First-principles data

| compound | symmetry | case | method | result |
|---|---|---|---|---|
| W4S4Te3Se | Cm | -1.6% uniaxial strain along [010] | PET-MAD-S 1.6+D3(BJ) (machine-learned potential) | strain energy 2.964 meV per atom; tension-positive uniaxial stress -2.881 GPa |
| CoMgMnPt | P-43m, #215 | - | PBEsol+DMFT | calculated bandgap 0.00 eV |
| C6Nb3Ta2Ti | P3m1, #156 | - | PET-MAD-S 1.6 (machine-learned potential) | softest optical mode frequency at q = 0 (negative if unstable) 55.14 1/cm |
| BaLaNO | R3m, #160 | (0001) biaxial strain, ε = -0.8% | MACE-MPA-0 (machine-learned potential) | volume per atom 19.8 Å^3/atom |